Formula  Symmetry  Case  Functional  Electron affinity [eV]
K2AgVCl6(10-10) surface  P-3m1  11.9 Å thick layer  HSE  3.70